Simulation summary

formula; space group; system; theory; result
MgBNi3; Pm-3m; on the lattice of MgCNi3; vdW-DF2; "average DOS within approximately ±0.2 eV of the Fermi level 0.762 states/eV per atom; maximum spin magnetic moment on a single atom 0.001 μ_B"
LuTiNbAl; Pmm2; -; GGA-PBE; "average DOS within approximately ±0.2 eV of the Fermi level 1.163 states/eV per atom; average electron speed at the Fermi level 2.399 10⁵ m/s"
HgIn; R-3m; -1.5% biaxial strain in the (0001) plane; PBE+D4; "average DOS within approximately ±0.2 eV of the Fermi level 0.440 states/eV per atom; average electron speed at the Fermi level 12.15 10⁵ m/s"
TaTiO4; Cmmm; -; DFT-LDA; "average DOS within approximately ±0.2 eV of the Fermi level 0.587 states/eV per atom; maximum spin magnetic moment on a single atom 0.000 μ_B"
rutile VO2; P42/mnm; -; GGA-PBEsol; "average DOS within approximately ±0.2 eV of the Fermi level 0.503 states/eV per atom; spin polarisation near the Fermi level 83.25 %; maximum spin magnetic moment on a single atom 0.801 μ_B"
ZnGeN2; P3m1; on the lattice of ZnSnN2; GGA-PBEsol; "average DOS within approximately ±0.2 eV of the Fermi level 0.086 states/eV per atom; GH 59.94 GPa; VRH-averaged elastic modulus E 138.8 GPa; C11 152.9 GPa; C12 43.23 GPa; C13 15.69 GPa"
Zn4Se3S; Pm-3m; -; GGA-PBE; average DOS within approximately ±0.2 eV of the Fermi level 0.250 states/eV per atom
NbWAl6; Cmmm; -; WC; average DOS within approximately ±0.2 eV of the Fermi level 0.386 states/eV per atom